DFT results

According to rev-vdW-DF2, the reaction Ru(C2H5)Cp(CO)2* → RuCp(CO)2* + C2H5* on Ru(0001) precovered with 10.1 O per nm² (1.59 nm² cell) (remark: this method missed its lab check on clean surfaces' barriers) has a reaction barrier measured from the adsorbed reactant of 0.92 eV.
At the RPBE//rev-vdW-DF2 level, the reaction Rh(acac)(cod)* → Rh(acac)* + cod* on Rh(111) precovered with 5.7 NH per nm² (1.57 nm² cell, acac: acetylacetonate, cod: 1,5-cyclooctadiene) (remark: only an estimate, as no saddle converged; the reactant is unbound in this method, so this means little) shows a reaction barrier measured from the adsorbed reactant of 2.42 eV.
At the r2SCAN+rVV10//rev-vdW-DF2 level, the reaction Hf(MeCp)2N* → Hf(MeCp)2* + N* on Hf/N-terminated HfN(100) (remark: the same calculation in rev-vdW-DF2 missed its lab check; an adsorbate's ring lies on the surface, and has nearly left its metal; the barrier may be far too high, as the path may not begin at the reactant's lowest pose) shows a reaction barrier measured from the adsorbed reactant of 2.86 eV.
According to optB88-vdW//rev-vdW-DF2, the decomposition of adsorbed Ir(acac)3 to adsorbed Ir(acac)2 and adsorbed acetylacetonate on the iridium (111) surface precovered with 15.5 zinc atoms per square nanometer (1.61 nm² cell, acac: acetylacetonate) (remark: the same calculation in rev-vdW-DF2 missed its lab check on clean surfaces' barriers) has a reaction barrier measured from the adsorbed reactant of 1.91 eV and an ETS − E(gas-phase reactant) of 1.20 eV.
At the r2SCAN+rVV10//rev-vdW-DF2 level, the reaction CH3CH* → CH3C* + H* on Al-terminated D023-ZrAl3(110) (remark: the same calculation in rev-vdW-DF2 missed its lab check) shows a reaction barrier measured from the adsorbed reactant of 1.23 eV.
According to rev-vdW-DF2, the reaction SiCH3* → CH3* + Si* on Si-terminated TaSi2(10-12) precovered with 11.8 Si per nm² (1.53 nm² cell) (remark: this method missed its lab check on clean surfaces' barriers; the surface itself rearranges; the barrier may be too high, as the path starts above the reactants' lowest state) has a reaction barrier measured from the adsorbed reactant of 1.81 eV and a reverse barrier referenced to the products adsorbed separately of 2.20 eV.
According to rev-vdW-DF2, the reaction CH3C(CH2)CH2* → tmm* + H* on Al-terminated NiAl(100) (tmm: trimethylenemethane) (remark: this method missed its lab check) has a reaction barrier measured from the adsorbed reactant of 0.82 eV.
At the rev-vdW-DF2 level, the reaction SiH4* → SiH3* + H* on Si-terminated tetragonal MoSi2(112) precovered with 2.4 (CH3)3CN per nm² (surface cell area 1.65 nm²) (remark: this method missed its lab check on clean surfaces' barriers) shows a reaction barrier measured from the adsorbed reactant of 1.01 eV, a reverse barrier referenced to the products adsorbed separately of 1.81 eV and an ETS − E(gas-phase reactant) of 0.75 eV.